Relaxed structures from a DFT study of Sn on Zn's site at the perfect basal screw dislocation in ZnO (P63mc)

They can include metastable forms and reference structures, such as a clean host or a free molecule. Learned potentials proposed many of the starting structures, and made any amorphous part.

The defect in the dipole's cell (O288SnZn287), relaxed in r2SCAN:
576
Lattice="16.8602 -15.5683 1.6174 16.7856 15.5684 -1.618 0 0 12.941" pbc="T T T"
O 23.592 7.446 -0.678
Zn 10.457 8.077 -0.651
O 12.349 7.457 -0.47
Zn 21.75 8.094 -0.484
O 21.713 10.07 -0.473
Zn 12.344 10.7 -0.484
O 21.732 4.876 -0.382
Zn 12.33 5.473 -0.395
O 18.007 7.459 -0.386
Sn 16.098 8.053 -0.377
O 16.101 10.062 -0.39
Zn 18.043 10.755 -0.385
O 16.105 4.951 -0.295
Zn 18.028 5.392 -0.291
O 17.959 12.69 -0.305
Zn 16.094 13.33 -0.298
O 12.32 2.271 -0.182
Zn 21.722 2.901 -0.207
O 17.961 2.319 -0.13
Zn 16.094 2.913 -0.123
O 16.139 -0.278 0.13
Zn 18.01 0.334 0.126
O 21.774 -0.302 0.188
Zn 12.37 0.304 0.192
O 3.923 2.292 0.21
Zn 30.113 2.924 0.183
O 18.001 -2.877 0.304
Zn 16.132 -2.258 0.297
Zn 23.62 0.344 0.333
O 12.383 -2.899 0.381
Zn 21.759 -2.277 0.397
O 10.527 -0.31 0.412
O 26.325 2.242 0.365
Zn 7.695 2.857 0.461
O 23.622 -2.884 0.612
Zn 10.522 -2.275 0.582
O 7.697 4.835 0.59
Zn 26.384 5.475 0.614
O 10.527 -5.499 0.677
Zn 23.621 -4.862 0.655
O 27.358 -5.515 0.941
Zn 24.529 8.085 0.943
Zn 6.798 -4.862 0.965
O 6.778 -2.886 1.01
Zn 27.356 -2.265 1.036
O 24.551 4.834 1.032
Zn 9.527 5.46 1.011
O 9.538 7.442 0.969
O 20.801 7.468 1.133
O 13.301 10.057 1.13
O 29.221 -2.907 1.233
Zn 4.921 -2.269 1.222
O 27.374 -0.305 1.205
Zn 24.553 2.856 1.16
O 13.276 4.866 1.226
Zn 20.813 5.489 1.242
Zn 13.181 8.101 1.179
O 18.903 10.068 1.232
Zn 20.793 10.702 1.152
Zn 6.771 0.348 1.29
O 9.469 2.235 1.256
O 18.934 4.881 1.34
O 15.134 7.457 1.27
Zn 18.986 8.109 1.302
Zn 15.122 10.749 1.293
O 15.161 12.687 1.316
Zn 18.905 13.319 1.323
O 4.925 -0.3 1.433
Zn 29.211 0.333 1.421
O 20.772 2.281 1.414
Zn 13.259 2.881 1.441
Zn 15.134 5.392 1.367
O 32.961 -0.283 1.487
Zn 1.183 0.347 1.494
O 15.146 2.314 1.493
Zn 18.918 2.893 1.502
O 15.193 -13.265 1.747
O 18.956 -0.288 1.743
Zn 15.19 0.327 1.746
Zn 18.929 -12.635 1.752
O 13.331 -0.298 1.814
Zn 20.828 0.325 1.799
O 29.171 2.287 1.803
Zn 4.866 2.922 1.83
O 18.94 -10.666 1.918
Zn 15.205 -10.048 1.922
O 15.193 -2.884 1.914
Zn 18.946 -2.266 1.918
O 13.343 -10.68 2.016
Zn 20.806 -10.048 2.003
O 15.201 -8.074 2
Zn 18.942 -7.451 2.005
O 18.946 -5.475 2
Zn 15.198 -4.86 2.002
O 20.812 -2.888 2.018
Zn 13.322 -2.273 1.997
O 24.628 -0.284 1.991
Zn 9.535 0.321 2.02
Zn 27.315 2.899 1.983
O 20.807 -8.075 2.103
Zn 13.332 -7.462 2.086
O 13.333 -5.488 2.099
Zn 20.817 -4.866 2.088
O 6.693 2.246 2.054
O 9.564 -2.896 2.202
Zn 24.574 -2.255 2.224
O 27.338 4.858 2.232
Zn 6.748 5.473 2.212
O 9.592 -8.115 2.272
Zn 24.541 -7.484 2.3
O 24.56 -5.504 2.272
Zn 9.585 -4.872 2.292
O 7.729 -5.504 2.582
Zn 26.409 -4.873 2.561
O 26.409 -2.9 2.65
Zn 7.734 -2.255 2.634
O 10.483 4.842 2.628
Zn 23.608 5.465 2.649
O 23.592 7.446 2.558
Zn 10.45 8.077 2.597
O 3.974 -2.897 2.836
Zn 26.384 0.333 2.833
O 23.549 2.243 2.804
O 12.327 7.45 2.787
O 17.965 7.471 2.844
Zn 21.749 8.088 2.764
O 16.102 10.065 2.842
O 21.716 10.065 2.765
Zn 12.341 10.692 2.763
Zn 30.141 -2.254 2.854
O 7.779 -0.284 2.866
Zn 10.46 2.878 2.877
O 21.736 4.877 2.861
Zn 12.328 5.47 2.857
Zn 16.121 8.108 2.95
Zn 17.975 10.713 2.86
O 17.96 12.677 2.929
Zn 16.098 13.318 2.947
O 30.162 -0.295 3.036
Zn 21.721 2.902 3.033
O 16.114 4.873 2.954
Zn 17.984 5.487 2.955
O 2.119 -0.288 3.109
Zn 3.987 0.345 3.059
Zn 32.02 0.341 3.109
O 12.32 2.27 3.057
O 17.964 2.286 3.11
Zn 16.099 2.885 3.127
O 17.994 -13.263 3.371
Zn 16.13 -12.637 3.364
O 16.138 -0.292 3.362
O 21.774 -0.302 3.423
Zn 12.371 0.305 3.431
Zn 18.011 0.313 3.364
O 3.923 2.291 3.446
Zn 30.113 2.922 3.42
O 16.14 -10.668 3.54
Zn 18.006 -10.043 3.536
O 18.003 -2.882 3.537
Zn 16.132 -2.269 3.53
O 21.74 -10.676 3.621
Zn 12.404 -10.061 3.634
O 18.005 -8.07 3.624
Zn 16.136 -7.452 3.617
O 16.138 -5.477 3.62
Zn 18.007 -4.858 3.617
O 12.382 -2.903 3.614
Zn 21.759 -2.277 3.633
O 10.528 -0.31 3.647
Zn 23.619 0.344 3.569
O 26.325 2.241 3.601
O 12.394 -8.088 3.704
Zn 21.751 -7.466 3.72
O 21.76 -5.488 3.705
Zn 12.388 -4.877 3.714
Zn 7.694 2.856 3.697
O 23.622 -2.884 3.847
Zn 10.522 -2.275 3.816
O 7.695 4.833 3.825
O 23.606 -8.115 3.917
Zn 10.529 -7.478 3.892
O 10.526 -5.5 3.912
Zn 23.621 -4.862 3.89
Zn 26.385 5.474 3.85
O 27.354 -5.515 4.175
Zn 6.798 -4.864 4.202
O 6.778 -2.887 4.244
Zn 9.525 5.459 4.248
O 9.526 7.44 4.209
Zn 24.528 8.084 4.18
Zn 27.357 -2.267 4.272
O 24.553 4.834 4.27
O 27.374 -0.307 4.441
Zn 24.553 2.856 4.396
O 20.777 7.474 4.365
Zn 13.27 8.088 4.399
O 13.3 10.059 4.366
Zn 20.778 10.693 4.384
O 29.221 -2.911 4.466
Zn 4.921 -2.273 4.46
Zn 6.77 0.347 4.526
O 9.468 2.234 4.492
O 13.293 4.859 4.459
Zn 20.793 5.496 4.474
O 15.14 7.455 4.485
Zn 18.92 8.092 4.481
O 18.904 10.066 4.466
Zn 15.157 10.702 4.478
O 20.767 2.279 4.649
O 18.923 4.879 4.562
Zn 15.152 5.474 4.571
O 15.161 12.667 4.552
Zn 18.901 13.302 4.554
O 4.925 -0.302 4.668
O 32.961 -0.289 4.723
Zn 1.182 0.341 4.733
Zn 29.213 0.327 4.66
O 15.143 2.278 4.731
Zn 13.273 2.887 4.676
Zn 18.911 2.902 4.728
O 15.193 -13.266 4.983
Zn 18.928 -12.636 4.99
O 13.327 -0.311 5.05
O 18.958 -0.301 4.981
Zn 15.189 0.305 4.982
Zn 20.825 0.326 5.034
O 29.172 2.283 5.039
O 15.193 -2.891 5.149
Zn 4.866 2.919 5.067
O 18.939 -10.666 5.155
Zn 15.206 -10.049 5.158
Zn 20.805 -10.049 5.24
O 15.202 -8.076 5.236
Zn 18.941 -7.453 5.241
O 18.946 -5.478 5.235
Zn 15.198 -4.867 5.237
Zn 13.321 -2.283 5.232
Zn 18.947 -2.275 5.154
O 24.628 -0.284 5.226
Zn 27.316 2.897 5.219
O 13.343 -10.681 5.252
O 20.806 -8.076 5.339
Zn 13.333 -7.465 5.322
O 13.332 -5.491 5.334
Zn 20.817 -4.869 5.323
O 20.814 -2.892 5.253
Zn 9.535 0.32 5.255
O 6.692 2.244 5.29
O 9.564 -2.897 5.437
Zn 6.746 5.472 5.447
O 9.592 -8.115 5.508
Zn 24.534 -7.483 5.537
O 24.558 -5.504 5.508
Zn 9.585 -4.872 5.527
Zn 24.574 -2.255 5.459
O 27.34 4.856 5.467
O 7.73 -5.505 5.818
Zn 26.408 -4.874 5.798
O 23.582 7.448 5.791
Zn 10.467 8.079 5.819
O 26.408 -2.9 5.885
Zn 7.734 -2.257 5.87
O 10.49 4.841 5.86
Zn 23.601 5.467 5.881
O 23.547 2.243 6.038
O 12.334 7.454 6.004
Zn 21.73 8.088 5.986
O 21.715 10.066 5.999
Zn 12.351 10.685 5.988
O 3.976 -2.901 6.072
Zn 30.15 -2.271 6.091
O 7.778 -0.285 6.102
Zn 26.384 0.33 6.068
Zn 10.465 2.878 6.109
O 21.731 4.878 6.089
Zn 12.34 5.477 6.074
O 17.961 7.469 6.084
Zn 16.095 8.089 6.091
O 16.102 10.061 6.081
Zn 17.972 10.698 6.087
O 16.11 4.865 6.171
Zn 17.976 5.489 6.175
O 17.961 12.668 6.167
Zn 16.095 13.303 6.173
O 2.119 -0.299 6.345
O 30.162 -0.306 6.272
Zn 3.984 0.339 6.294
Zn 32.019 0.333 6.345
O 12.322 2.264 6.287
O 17.962 2.281 6.34
Zn 16.096 2.888 6.346
Zn 21.718 2.904 6.262
O 17.994 -13.267 6.607
Zn 16.13 -12.64 6.602
O 16.141 -0.304 6.599
Zn 18.01 0.311 6.595
O 21.773 -0.304 6.658
Zn 12.37 0.301 6.662
O 3.922 2.287 6.682
Zn 30.114 2.919 6.656
O 16.14 -10.671 6.777
Zn 18.005 -10.044 6.773
O 18.004 -2.888 6.774
Zn 16.133 -2.279 6.766
Zn 23.618 0.344 6.803
O 26.325 2.24 6.836
O 21.738 -10.678 6.857
Zn 12.405 -10.063 6.87
O 12.395 -8.089 6.94
O 18.005 -8.071 6.861
Zn 16.136 -7.454 6.854
O 16.138 -5.479 6.858
O 21.759 -5.489 6.942
Zn 18.008 -4.864 6.853
O 12.381 -2.908 6.851
Zn 21.759 -2.278 6.868
O 10.527 -0.313 6.882
Zn 7.697 2.855 6.931
Zn 21.748 -7.467 6.957
Zn 12.388 -4.881 6.95
Zn 10.53 -7.48 7.127
O 10.526 -5.502 7.147
Zn 23.62 -4.862 7.126
O 23.622 -2.884 7.083
Zn 10.522 -2.277 7.052
O 7.696 4.832 7.059
Zn 26.383 5.473 7.084
O 23.601 -8.117 7.154
O 27.354 -5.512 7.411
Zn 6.794 -4.865 7.435
O 9.53 7.44 7.434
Zn 24.526 8.084 7.408
O 6.779 -2.888 7.48
Zn 27.359 -2.27 7.507
O 24.551 4.833 7.5
Zn 9.528 5.46 7.474
Zn 24.552 2.856 7.628
O 20.778 7.473 7.604
Zn 13.272 8.087 7.608
O 13.299 10.059 7.605
Zn 20.778 10.693 7.615
O 29.22 -2.914 7.705
Zn 4.92 -2.276 7.693
O 27.373 -0.309 7.676
O 9.47 2.232 7.724
O 13.292 4.857 7.689
Zn 20.791 5.496 7.702
O 15.141 7.453 7.697
Zn 18.919 8.092 7.688
O 18.904 10.065 7.706
Zn 15.157 10.702 7.687
Zn 6.77 0.346 7.761
O 18.921 4.879 7.788
Zn 15.152 5.472 7.773
O 15.161 12.666 7.792
Zn 18.901 13.303 7.782
O 4.926 -0.304 7.904
Zn 29.213 0.323 7.893
O 20.768 2.278 7.881
Zn 13.274 2.884 7.902
Zn 18.912 2.901 7.949
O 32.96 -0.3 7.959
Zn 1.18 0.334 7.965
O 15.143 2.276 7.959
O 15.193 -13.272 8.219
Zn 18.929 -12.639 8.226
O 18.958 -0.302 8.215
Zn 15.187 0.301 8.211
O 13.326 -0.313 8.283
Zn 20.825 0.325 8.267
O 29.171 2.28 8.274
Zn 4.867 2.919 8.3
O 18.939 -10.669 8.391
Zn 15.206 -10.05 8.395
O 15.194 -2.889 8.389
Zn 18.948 -2.276 8.389
O 13.344 -10.684 8.488
Zn 20.804 -10.05 8.476
O 15.201 -8.076 8.473
Zn 18.94 -7.452 8.478
O 18.946 -5.477 8.474
Zn 15.198 -4.865 8.475
O 20.814 -2.892 8.488
Zn 13.32 -2.285 8.466
O 24.628 -0.285 8.461
Zn 9.535 0.319 8.489
O 6.694 2.244 8.524
Zn 27.316 2.896 8.453
O 20.805 -8.077 8.577
Zn 13.332 -7.465 8.558
O 13.333 -5.49 8.571
Zn 20.817 -4.87 8.559
O 9.59 -8.116 8.742
O 24.558 -5.504 8.743
O 9.565 -2.897 8.673
Zn 24.574 -2.255 8.694
O 27.338 4.856 8.702
Zn 6.749 5.473 8.681
Zn 24.538 -7.483 8.768
Zn 9.584 -4.873 8.762
Zn 26.409 -4.874 9.03
O 23.591 7.446 9.025
Zn 10.458 8.078 9.044
O 7.73 -5.505 9.052
O 26.408 -2.9 9.121
Zn 7.734 -2.257 9.104
O 10.483 4.84 9.093
Zn 23.604 5.464 9.113
O 12.334 7.449 9.221
Zn 16.12 8.107 9.233
Zn 21.746 8.089 9.209
O 21.716 10.066 9.233
Zn 12.343 10.692 9.212
O 3.976 -2.901 9.308
Zn 30.15 -2.271 9.323
O 7.779 -0.285 9.337
Zn 26.384 0.331 9.303
O 23.549 2.242 9.272
Zn 10.462 2.876 9.341
O 21.732 4.876 9.317
Zn 12.331 5.47 9.293
O 17.966 7.47 9.324
O 16.102 10.064 9.32
Zn 17.975 10.714 9.312
O 16.112 4.867 9.39
Zn 17.982 5.484 9.397
O 17.96 12.676 9.404
Zn 16.098 13.32 9.399
O 30.163 -0.306 9.507
Zn 3.984 0.34 9.528
O 12.323 2.266 9.518
Zn 21.721 2.901 9.492
O 2.119 -0.298 9.58
Zn 32.019 0.335 9.575
O 17.967 2.282 9.569
Zn 16.102 2.876 9.563
O 17.993 -13.272 9.842
Zn 16.131 -12.641 9.835
O 16.136 -0.289 9.839
Zn 18.011 0.309 9.827
O 21.773 -0.303 9.892
Zn 12.37 0.3 9.894
O 3.923 2.288 9.916
Zn 30.113 2.921 9.889
O 16.141 -10.673 10.012
Zn 18.005 -10.043 10.008
O 18.003 -2.879 10.011
Zn 16.131 -2.267 10.004
Zn 23.618 0.343 10.038
O 21.741 -10.679 10.092
Zn 12.403 -10.062 10.105
O 18.004 -8.07 10.097
Zn 16.136 -7.451 10.09
O 16.138 -5.476 10.095
Zn 18.007 -4.856 10.09
O 12.382 -2.903 10.09
Zn 21.759 -2.278 10.103
O 10.527 -0.311 10.118
O 26.325 2.24 10.071
O 12.393 -8.088 10.175
Zn 21.752 -7.466 10.192
O 21.759 -5.488 10.178
Zn 12.388 -4.877 10.187
Zn 7.696 2.857 10.166
O 23.622 -2.884 10.318
Zn 10.521 -2.276 10.287
O 7.697 4.835 10.295
Zn 26.383 5.474 10.319
O 23.606 -8.116 10.389
Zn 10.528 -7.479 10.361
O 10.526 -5.501 10.383
Zn 23.622 -4.863 10.361
O 27.353 -5.514 10.647
Zn 24.527 8.084 10.645
Zn 6.797 -4.864 10.669
O 6.779 -2.887 10.716
Zn 27.358 -2.268 10.742
O 24.549 4.834 10.736
Zn 9.529 5.461 10.711
O 9.54 7.442 10.67
O 20.803 7.467 10.838
Zn 13.196 8.099 10.828
O 13.3 10.056 10.841
Zn 20.793 10.704 10.847
O 29.221 -2.912 10.942
Zn 4.921 -2.272 10.925
O 27.374 -0.307 10.911
Zn 24.553 2.856 10.864
O 13.272 4.861 10.924
Zn 20.808 5.487 10.935
O 15.144 7.447 10.915
Zn 18.983 8.113 10.867
O 18.903 10.07 10.939
Zn 15.126 10.752 10.871
Zn 6.771 0.348 10.995
O 9.471 2.235 10.96
O 18.928 4.878 11.014
Zn 15.135 5.377 10.984
O 15.162 12.683 11.026
Zn 18.904 13.322 11.012
O 4.926 -0.302 11.139
Zn 29.213 0.329 11.125
O 20.774 2.279 11.117
Zn 13.258 2.877 11.139
O 32.961 -0.289 11.193
Zn 1.182 0.343 11.196
O 15.149 2.317 11.202
Zn 18.919 2.887 11.177
O 15.192 -13.271 11.453
Zn 18.929 -12.638 11.458
O 13.331 -0.298 11.519
O 18.955 -0.286 11.456
Zn 15.19 0.329 11.451
Zn 20.829 0.324 11.504
O 29.171 2.284 11.508
Zn 4.867 2.921 11.534
O 18.94 -10.668 11.625
Zn 15.205 -10.048 11.628
O 15.194 -2.883 11.625
Zn 18.946 -2.264 11.627
O 13.343 -10.683 11.722
Zn 20.806 -10.048 11.71
O 15.2 -8.075 11.707
Zn 18.942 -7.45 11.713
O 18.946 -5.474 11.708
Zn 15.197 -4.859 11.711
O 20.812 -2.887 11.724
Zn 13.322 -2.273 11.702
O 24.628 -0.284 11.696
Zn 9.535 0.321 11.724
Zn 27.315 2.898 11.688
O 20.807 -8.075 11.811
Zn 13.332 -7.462 11.792
O 13.333 -5.487 11.806
Zn 20.817 -4.865 11.794
O 6.694 2.246 11.759
O 9.564 -2.896 11.909
Zn 24.575 -2.255 11.929
O 27.337 4.858 11.937
Zn 6.749 5.474 11.917
O 9.591 -8.116 11.978
Zn 24.543 -7.484 12.003
O 24.56 -5.505 11.979
Zn 9.584 -4.872 11.997
O 7.729 -5.505 12.287
Zn 26.409 -4.873 12.267
Zn 7.734 -2.255 12.339
O 10.485 4.845 12.331
O 26.409 -2.9 12.356
Zn 23.605 5.465 12.351
O 3.974 -2.896 12.543
Zn 26.384 0.333 12.537
O 23.549 2.243 12.509
Zn 30.142 -2.254 12.558
O 7.779 -0.283 12.572
Zn 10.459 2.88 12.58
O 30.163 -0.296 12.742
O 2.119 -0.287 12.814
Zn 3.987 0.346 12.763
Zn 32.02 0.343 12.81
O 17.993 -13.266 13.076
Zn 16.13 -12.638 13.068
O 16.141 -10.67 13.246
Zn 18.006 -10.042 13.242
O 21.741 -10.677 13.326
Zn 12.403 -10.061 13.339
O 18.004 -8.069 13.33
Zn 16.136 -7.451 13.323
O 16.139 -5.476 13.328
Zn 18.006 -4.854 13.324
O 12.394 -8.087 13.409
Zn 21.753 -7.465 13.426
O 21.76 -5.486 13.412
Zn 12.389 -4.874 13.421
O 23.608 -8.114 13.623
Zn 10.529 -7.477 13.597
